Simulation summary

According to r2SCAN with HSE06 band edges, Si(100) contacted by C49-TiSi2, with Zn segregation (remark: this method failed its lab check) has an electron barrier of 0.43 eV and a hole barrier of 0.69 eV.

At the r2SCAN with HSE06 band edges level, AlSb(110) contacted by PdSb2 (remark: this method failed its lab check) shows an electron barrier of 0.99 eV and a hole barrier of 0.58 eV.

At the r2SCAN with HSE06 band edges level, O-terminated diamond(110) contacted by TiC (remark: this method failed its lab check) shows an electron barrier of 3.61 eV and a hole barrier of 1.69 eV.

According to r2SCAN+rVV10 with HSE06 band edges, trigonal Ta2C(10-10)/orthorhombic AgCd2GaS4(100) (remark: this method failed a lab check: a barrier's change between two metals on one substrate) has an electron barrier of 0.26 eV and a hole barrier of 1.96 eV.

At the HSE06 hybrid DFT level, Si(001)/TiSi(101) heterointerface with C atoms occupying Si sites (1.69×10¹⁴ per cm²) (remark: another sort of site lies lower; a lone dopant may differ; an idealized interface; the same calculation in r2SCAN failed its lab check) shows an electron barrier of 0.61 eV and a hole barrier of 0.55 eV.

At the r2SCAN with HSE06 band edges level, 4H-SiC(0001) contacted by ErGa2 (remark: this method failed its lab check; 4f levels left out) shows an electron barrier of 1.55 eV and a hole barrier of 1.59 eV.

At the r2SCAN+rVV10 with HSE06 band edges level, Au(001) on MgTiO3(10−14) (ilmenite structure) shows an electron barrier of 1.70 eV.

At the r2SCAN+rVV10 with HSE06 band edges level, cubic Pt(111)/cubic BaF2(111) (remark: this method failed a lab check: a barrier's change between two metals on one substrate) shows an electron barrier of 4.64 eV and a hole barrier of 4.20 eV.